compound; symmetry; method; E_form [eV/atom]; lab value
BaZn3ScGaO7; No. 186; DFT (r2SCAN); -2.40; -
Cu2MgSiSe2S2; No. 42; DFT (r2SCAN); -0.74; -
InSbSe3; No. 62; r²SCAN+rVV10; -0.49; -
CsUO3Cl; No. 11; DFT (r2SCAN); -2.94; -
sodium uranium bromide Na2UBr6; No. 164; r²SCAN+U; -1.70; -
lutetium indium oxide LuInO3; No. 185; DFT (r2SCAN); -2.82; -
AgCu2PS4; No. 121; DFT (r2SCAN); -0.34; -
AlB2-type tantalum diboride; -; DFT (r2SCAN); -0.68; formation enthalpy = -209.3 kJ/mol (hexagonal)
α-Mg2V2O7; P21/c; DFT (r2SCAN); -2.78; Mg2V2O7 (phase not stated): formation enthalpy = -2842.2 kJ/mol, or -2.6779 eV/atom (298 K)
potassium neodymium palladium oxide KNdPdO3; No. 12; DFT (r2SCAN); -2.15; -
magnesium gallium oxide MgGa5O8; No. 216; DFT (r2SCAN); -2.08; -
RuOCl2; No. 71; r²SCAN+rVV10; -0.99; -
MgSb2Se4; C2/m; r²SCAN+rVV10; -0.62; -
AgGaS2; Pna21; DFT (r2SCAN); -0.63; AgGaS2 (I-42d): formation enthalpy = -302.8 kJ/mol (298 K, EMF)
lanthanum platinum oxide LaPtO3; No. 57; DFT (r2SCAN); -2.19; -
TlSb4F13; I-4; DFT (r2SCAN); -2.45; -
Y2CSe; No. 166; DFT (r2SCAN); -1.41; -
tin sesquisulfide; No. 11; r²SCAN+rVV10; -0.45; Sn2S3 (Pnma): formation enthalpy = -63 kcal/mol (298 K)
silver copper tin fluoride AgCu2SnF8; No. 12; DFT (r2SCAN); -1.95; -
Ga5P3Se3; Pmm2; DFT (r2SCAN); -0.60; -
strontium arsenate; No. 166; DFT (r2SCAN); -2.52; formation enthalpy = -800.7 kcal/mol (single crystal, 298 K)
rhodium thallium sulfide Rh3Tl2S2; No. 166; DFT (r2SCAN); -0.41; -
sodium strontium arsenide NaSrAs; No. 189; r²SCAN+rVV10; -1.07; -
TeSe2O6; R3; r²SCAN+rVV10; -0.77; -
InSb3S6; No. 11; r²SCAN+rVV10; -0.33; -
CuGa2AsS2; No. 119; DFT (r2SCAN); -0.59; -
double perovskite Sr2NdBiO6; -; DFT (r2SCAN); -2.58; -
strontium tin telluride SrSnTe2; No. 123; r²SCAN+rVV10; -1.13; -
bismuth indium telluride Bi2In2Te5; No. 164; r²SCAN+rVV10; -0.27; -
Ba2Fe2OS2F2; No. 139; DFT (r2SCAN); -2.36; -
zinc-blende manganese sulfide; -; DFT (r2SCAN); -1.12; formation enthalpy = -1.03 eV/atom (β, sphalerite, 298 K)
RbP4N7; No. 62; DFT (r2SCAN); -0.64; -